When CdPb4Se5 (space group I4/mmm) (on the lattice of CdSn4Se5) is calculated with PBEsol, the Voigt–Reuss–Hill shear modulus is 30.38 GPa, the VRH-averaged elastic modulus E is 79.87 GPa, the elastic stiffness constant C11 is 112.3 GPa, the elastic stiffness constant C12 is 79.45 GPa, the elastic stiffness constant C13 is 21.90 GPa and the elastic stiffness constant C33 is 175.0 GPa. When ordered TlAlSe1.5Te0.5 (space group No. 6) is calculated with SevenNet-l3i5+D3(BJ) (machine-learned potential), the Voigt–Reuss–Hill shear modulus is 10.41 GPa, the VRH-averaged elastic modulus E is 27.02 GPa and the Poisson's ratio from the Hill-averaged bulk and shear moduli is 0.298. When Cd4ZnS5 (space group I-4m2) is calculated with Stillinger-Weber (force field), the Voigt–Reuss–Hill shear modulus is 37.12 GPa, the VRH-averaged elastic modulus E is 93.70 GPa, the elastic stiffness constant C11 is 126.3 GPa, the elastic stiffness constant C12 is 30.84 GPa, the elastic stiffness constant C13 is 42.64 GPa and the elastic stiffness constant C33 is 106.2 GPa. When Nb2Ge3 (space group No. 12) is calculated with PET-OMat-S (machine-learned potential), the Voigt–Reuss–Hill shear modulus is 61.32 GPa, the VRH-averaged elastic modulus E is 159.0 GPa, the Poisson's ratio from the Hill-averaged bulk and shear moduli is 0.297, the polycrystalline longitudinal sound velocity is 5.193 km/s, the polycrystalline shear wave velocity is 2.792 km/s and the Debye temperature from elastic constants is 360.6 K. We ran PET-OMat-S (machine-learned potential) on MgIrRhAl (space group No. 216) and found that its Voigt–Reuss–Hill shear modulus is 94.82 GPa, its VRH-averaged elastic modulus E is 240.0 GPa, its elastic stiffness constant C11 is 288.8 GPa, its elastic stiffness constant C12 is 111.3 GPa, its elastic stiffness constant C44 is 99.08 GPa and its Poisson's ratio from the Hill-averaged bulk and shear moduli is 0.265. When α-AgGaO2 (space group R-3m) is calculated with PBEsol, the Voigt–Reuss–Hill shear modulus is 49.23 GPa, the VRH-averaged elastic modulus E is 133.6 GPa, the elastic stiffness constant C11 is 244.3 GPa, the elastic stiffness constant C12 is 89.94 GPa and the elastic stiffness constant C13 is 84.01 GPa. When MgHf2Ni4Al (space group No. 149) is calculated with PET-OMat-S (machine-learned potential), the Voigt–Reuss–Hill shear modulus is 53.59 GPa, the VRH-averaged elastic modulus E is 142.2 GPa, the highest zone-center phonon frequency of the computed cell is 349.4 cm-1, the ΔE relative to the P-3m1 configuration is -1.283 meV per atom, the Poisson's ratio from the Hill-averaged bulk and shear moduli is 0.327 and the polycrystalline longitudinal sound velocity is 4.806 km/s. We ran PET-OMat-S (machine-learned potential) on V5W3Pd4 (space group Imm2) and found that its Voigt–Reuss–Hill shear modulus is 54.01 GPa, its VRH-averaged elastic modulus E is 148.6 GPa, its total energy minus that of the I4mm configuration in which 50% of pairs are unlike is -78.13 meV per atom, its Poisson's ratio from the Hill-averaged bulk and shear moduli is 0.375, its polycrystalline longitudinal sound velocity is 4.849 km/s and its polycrystalline shear wave velocity is 2.166 km/s. We ran PET-OMat-S (machine-learned potential) on RhCo7 (space group P-6m2) and found that its Voigt–Reuss–Hill shear modulus is 89.50 GPa, its VRH-averaged elastic modulus E is 224.2 GPa, its elastic stiffness constant C11 is 276.8 GPa, its elastic stiffness constant C12 is 98.34 GPa, its elastic stiffness constant C13 is 75.68 GPa and its elastic stiffness constant C33 is 307.5 GPa. We ran rVV10 on Sn2SiSSe5 (space group No. 156) (with the lattice vectors of Sn2GeSSe5) and found that its Voigt–Reuss–Hill shear modulus is 15.01 GPa, its VRH-averaged elastic modulus E is 39.12 GPa, its elastic stiffness constant C11 is 80.83 GPa, its elastic stiffness constant C12 is 33.77 GPa, its elastic stiffness constant C13 is 20.52 GPa and its elastic stiffness constant C33 is 30.23 GPa. We ran PET-MAD-S 1.6+D3(BJ) (machine-learned potential) on Cs3MoO3F3 (space group No. 146) and found that its Voigt–Reuss–Hill shear modulus is 9.19 GPa, its VRH-averaged elastic modulus E is 25.32 GPa, its elastic stiffness constant C11 is 46.79 GPa, its elastic stiffness constant C12 is 30.74 GPa, its elastic stiffness constant C13 is 27.95 GPa and its elastic stiffness constant C33 is 43.42 GPa. When RbKZnSe (space group No. 216) is calculated with PBEsol, the Voigt–Reuss–Hill shear modulus is 9.21 GPa, the VRH-averaged elastic modulus E is 23.48 GPa, the elastic stiffness constant C11 is 25.46 GPa, the elastic stiffness constant C12 is 13.33 GPa and the elastic stiffness constant C44 is 12.19 GPa. When Zn3SnHg2S6 (space group No. 1) is calculated with PBEsol, the Voigt–Reuss–Hill shear modulus is 10.51 GPa, the VRH-averaged elastic modulus E is 29.81 GPa, the Poisson's ratio from the Hill-averaged bulk and shear moduli is 0.418, the polycrystalline longitudinal sound velocity is 3.696 km/s and the polycrystalline shear wave velocity is 1.385 km/s. When V6AlSn (space group No. 200) is calculated with SevenNet-0 (machine-learned potential), the Voigt–Reuss–Hill shear modulus is 45.66 GPa, the VRH-averaged elastic modulus E is 123.8 GPa, the elastic stiffness constant C11 is 198.9 GPa, the elastic stiffness constant C12 is 115.8 GPa, the elastic stiffness constant C44 is 48.62 GPa and the Poisson's ratio from the Hill-averaged bulk and shear moduli is 0.356. When β-cristobalite-type GeO2 (space group I-42d) is calculated with PBEsol, the Voigt–Reuss–Hill shear modulus is 17.00 GPa, the VRH-averaged elastic modulus E is 42.02 GPa, the elastic stiffness constant C11 is 59.68 GPa, the elastic stiffness constant C12 is -6.36 GPa and the elastic stiffness constant C13 is 22.43 GPa. In experiments on GeO2 (amorphous, glass), the Young's modulus is 43.3 GPa. In experiments on GeO2 (amorphous, vitreous), the shear modulus is 18.1 GPa (298 K). When Ca4HgSn2 (space group No. 166) is calculated with PET-OMat-S (machine-learned potential), the Voigt–Reuss–Hill shear modulus is 22.69 GPa, the VRH-averaged elastic modulus E is 55.16 GPa, the elastic stiffness constant C11 is 62.74 GPa, the elastic stiffness constant C12 is 17.12 GPa, the elastic stiffness constant C13 is 17.37 GPa and the elastic stiffness constant C33 is 61.57 GPa. We ran PET-OMat-S (machine-learned potential) on FeSn4 (space group No. 124) (remark: doubtful: it relaxed to a cell whose proportions differ from the given one's by over 8%) and found that its Voigt–Reuss–Hill shear modulus is 20.01 GPa, its VRH-averaged elastic modulus E is 53.43 GPa, its elastic stiffness constant C11 is 78.46 GPa, its elastic stiffness constant C12 is 30.27 GPa, its elastic stiffness constant C13 is 48.33 GPa and its elastic stiffness constant C33 is 80.78 GPa. We ran EAM (force field) on FePt5 (space group C2/m) and found that its Voigt–Reuss–Hill shear modulus is 72.51 GPa, its VRH-averaged elastic modulus E is 200.0 GPa, its Poisson's ratio from the Hill-averaged bulk and shear moduli is 0.379, its polycrystalline longitudinal sound velocity is 4.312 km/s, its polycrystalline shear wave velocity is 1.904 km/s and its Debye temperature from elastic constants is 263.8 K. When Nb2MnPd9 (space group No. 123) is calculated with PET-OMat-S (machine-learned potential), the Voigt–Reuss–Hill shear modulus is 76.48 GPa, the VRH-averaged elastic modulus E is 199.5 GPa, the elastic stiffness constant C11 is 250.3 GPa, the elastic stiffness constant C12 is 133.7 GPa, the elastic stiffness constant C13 is 132.1 GPa and the elastic stiffness constant C33 is 232.5 GPa. When Sc2Ti2BiSb (space group No. 107) is calculated with SevenNet-0 (machine-learned potential), the Voigt–Reuss–Hill shear modulus is 18.10 GPa, the VRH-averaged elastic modulus E is 50.58 GPa, the elastic stiffness constant C11 is 90.22 GPa, the elastic stiffness constant C12 is 64.39 GPa, the elastic stiffness constant C13 is 85.28 GPa and the elastic stiffness constant C33 is 140.9 GPa. When RuCo2PtRh2Al6 (space group Pmm2) is calculated with PET-OMat-S (machine-learned potential), the Voigt–Reuss–Hill shear modulus is 93.21 GPa, the VRH-averaged elastic modulus E is 239.1 GPa, the Poisson's ratio from the Hill-averaged bulk and shear moduli is 0.283, the polycrystalline longitudinal sound velocity is 6.097 km/s, the polycrystalline shear wave velocity is 3.356 km/s and the Debye temperature from elastic constants is 472.8 K. When PtAg15 (space group No. 187) is calculated with EAM (force field), the Voigt–Reuss–Hill shear modulus is 32.26 GPa, the VRH-averaged elastic modulus E is 87.43 GPa, the elastic stiffness constant C11 is 151.8 GPa, the elastic stiffness constant C12 is 86.92 GPa, the elastic stiffness constant C13 is 62.35 GPa and the elastic stiffness constant C33 is 178.5 GPa. When Mn3FeCo4 (space group No. 139) is calculated with MACE-MPA-0 (machine-learned potential), the Voigt–Reuss–Hill shear modulus is 74.90 GPa, the VRH-averaged elastic modulus E is 179.2 GPa, the highest zone-center phonon frequency of the computed cell is 227.4 cm-1, the Poisson's ratio from the Hill-averaged bulk and shear moduli is 0.197, the polycrystalline longitudinal sound velocity is 4.830 km/s and the polycrystalline shear wave velocity is 2.968 km/s. When MnReB8 (space group No. 10) is calculated with PET-OMat-S (machine-learned potential), the Voigt–Reuss–Hill shear modulus is 199.4 GPa, the VRH-averaged elastic modulus E is 476.9 GPa, the Poisson's ratio from the Hill-averaged bulk and shear moduli is 0.196, the polycrystalline longitudinal sound velocity is 8.698 km/s, the polycrystalline shear wave velocity is 5.350 km/s and the Debye temperature from elastic constants is 886.0 K.